- PtAsP (P213), temperature: 300: Boltzmann equation in r2SCAN κ$_l$,avg at T = 300 K (r²SCAN) 45.2 W m-1 K-1, lattice thermal conductivity along the least conductive direction at 300 K (BTE, r2SCAN) 45.22 W m-1 K-1, ratio of κ$_L$ in the most conductive direction to that in the least conductive at 300 K (Boltzmann transport, r²SCAN) 1.00, mean phonon Γ/ω at 300 K (r2SCAN BTE) 0.2 %, off-diagonal share of the lattice thermal conductivity at 300 K from r2SCAN Boltzmann transport 0.0 %
- KLi2P2 (I4/mmm): r2SCAN meta-GGA total magnetic moment per atom 0.00 μ_B/atom
- BaSr2SiO5 (I4/mcm): r2SCAN meta-GGA formation energy from the elements -3.22 eV per atom
- dolomite-type SrSn(BO$_3$)$_2$ (No. 148): r2SCAN+rVV10 calculated density 4.56 g/cc, energy relative to the most stable decomposition products -5 meV atom⁻¹, cohesive energy E$_c$ 6.19 eV per atom
- orthorhombic SiH$_2$ (No. 62): r2SCAN+rVV10 formation energy from the elements 0.05 eV per atom
- TlTaBr5Cl3 (P1): HSE06, on the structure from r2SCAN+rVV10 electronic contribution to the relative permittivity at the HSE06 level 4.39
- cubic ZnSc$_2$S$_4$ (No. 227): r2SCAN meta-GGA r2SCAN-calculated ε$_{inf}$ 6.77
- tetragonal ordered Ge$_{0.2}$Si$_{0.8}$C (No. 82): r2SCAN meta-GGA formation energy from the elements -0.17 eV per atom
- monoclinic CaMg$_3$GeN$_4$ (No. 8): a calculation of effective masses (r2SCAN on HSE06's structure, without spin-orbit coupling) (remark: or more) m$_h$* along the heaviest direction 50 m0
- orthorhombic CuC$_4$N$_3$ (No. 46): r2SCAN meta-GGA total magnetic moment per atom 0.00 μ_B/atom
- tetragonal ordered HgSe$_{0.5}$S$_{0.5}$ (No. 115): HSE06 hybrid DFT calculated energy gap 0.00 eV
- tetragonal Ca$_3$MgPd$_2$Cd$_4$ (No. 127), wavelength: 633, thickness: 10: GGA-PBEsol minimum plasma energy over polarizations 3.50 eV, ω$_p$,mid/ω$_p$,max (principal values) 0.81, 633 nm reflectivity 68 %, plasmonic FOM (−Re ε/Im ε) at 633 nm 0.96, CIE 1976 lightness (L*) 86, a* -5